At the DFT (r2SCAN) level, ScTiAg [Cmcm] shows an Im ε_inter at ħω = 3 eV of 11 and an Im ε_inter at ħω = 5 eV of 4.8. According to DFT (r2SCAN), Co8ZrY3 [No. 160] has a cell volume per atom of 15.0 Å³ per atom.